DFT results

clean monoclinic HfO2(001) slab, F atom (bonded to Hf of the surface) of reacted F2 (split into 2 × F (on Hf)), coverage 0.95 × 10¹⁴ cm⁻²
functional: PBEsol ΔSCF on r²SCAN+rVV10 geometries
remark: not checked against measurements; the surface is metastable, as it has a lower form; other products may be lower
F 1s binding energy shift relative to F bonded to F in gas-phase F2: -6.92 eV

bare Ru(0001) surface, F atom (in F3S; bonded to S; F-S 1.63 Å; one of 2 alike) of reacted SF4 (split into F3S (on Ru) and F (on Ru)), coverage 0.99 × 10¹⁴ cm⁻²
functional: PBEsol ΔSCF on r²SCAN+rVV10 geometries
remark: not checked against measurements; other products may be lower
ΔEB(F 1s) + Φ(adsorbate-free surface), relative to the average over 4 F bonded to S in gaseous SF4: -3.98 eV

bare W(110), F atom (in F4W; bonded to W, and to W of the surface; F-W 1.98 Å, F-surface W 2.27 Å; one of 2 alike) of the adsorbed product of the step WF5* → WF4* + F* (earlier: WF6 dissociates at its bond to F), coverage 0.88 per nm²
functional: RPBE ΔSCF on r²SCAN+rVV10 geometries
remark: not checked against measurements; the product may have lower forms
F 1s BE shift (after adding the work function of the surface without adsorbates, reference: F attached to W in WF6 vapor): -3.59 eV

Si(100)-(2×1), with one Cl on each dimer atom, F atom (in F5Ta; bonded to Ta, and to Si of the surface) of reacted TaF5 (turned into ClF5Ta (with Cl from the slab, on Si)), coverage 0.85 per nm²
functional: HSE06 ΔSCF on r²SCAN+rVV10 geometries
remark: not checked against measurements; other products may be lower
core-level F 1s binding-energy shift relative to F bonded to Ta in gaseous TaF5, a mean over 5 such atoms: -0.96 eV

OH-terminated bixbyite In2O3(111) with a bridging OH density of 3.4 nm⁻², F atom (bonded to 3 In of the surface) of reacted MoF6 (split into F5MoO (with O from the slab, on In) and F (on In)), coverage 0.56 × 10¹⁴ cm⁻²
functional: PBEsol ΔSCF on r²SCAN+rVV10 geometries
remark: not checked against measurements; other products may be lower
ΔBE(F 1s) vs. F bonded to Mo in MoF6(g): -4.00 eV

bare monoclinic ZrO2(-111), F atom (bonded to C; F-C 1.31 Å; one of 2 alike) of intact adsorbed hexafluorobutadiene, coverage 0.75 per nm²
functional: HSE06 ΔSCF on r²SCAN+rVV10 geometries
remark: not checked against measurements; at best metastable, as a reacted form is lower
F 1s core-electron binding-energy shift relative to molecular C4F6 in the gas phase, F bound to C at 1.31 Å: -1.44 eV

β-Ga2O3 (010) surface without adsorbates, F atom (bonded to C; F-C 1.33 Å; one of 3 alike) of intact adsorbed hexafluoroacetylacetone (enol), coverage 0.73 × 10¹⁴ cm⁻²
functional: HSE06 ΔSCF on r²SCAN+rVV10 geometries
remark: not checked against measurements; the surface is metastable, as it has a lower form; at best metastable, as a reacted form is lower; a bond of the surface opens
core-level F 1s binding-energy shift (relative to F bonded to C in gaseous Hhfac, F-C 1.35 Å): -0.67 eV

a-SiO2 carrying 2.1 trimethylsilyloxy groups and 2.1 OH per square nanometre, F atom (in C2HF3O2; bonded to C; one of 3 alike) of reacted CF3COOH (turned into C3H4F3O2 (with CH3 from the slab, on Si)), coverage 0.69 × 10¹⁴ cm⁻²
functional: PBEsol ΔSCF on r²SCAN+rVV10 geometries
remark: not checked against measurements; one small patch, and a learned potential made the glass; the surface is metastable, as it has a lower form; other products may be lower
ΔBE(F 1s) vs. F bonded to C in CF3COOH(g): -1.63 eV

ZrHfO4 in Pc, F_O–Y_Hf pair, polar orthorhombic phase, Hf and Zr in alternate (001) planes, charge -2, on the O site with 2 Zr at 2.04 to 2.16 Å and 1 Hf at 2.13 Å, atom: F with 2 Zr at 2.18 to 2.19 Å, 1 Y at 2.35 Å and 4 O at 2.51 to 2.66 Å, part of the defect
functional: HSE06 ΔSCF on r²SCAN geometries
remark: such values missed their lab check, which had only other elements
ΔEB(F 1s) relative to F_O (q = +1): -0.72 eV

wurtzite GaN in P63mc, Cd on Ga's site next to F on N's site, charge -1, atom: F with 2 Ga at 1.88 to 2.03 Å and 1 Cd at 2.24 Å, part of the defect
functional: PBEsol ΔSCF on r²SCAN geometries
remark: such values missed their lab check, which had only other elements
ΔEB(F 1s) relative to F_N (q = +2): -2.38 eV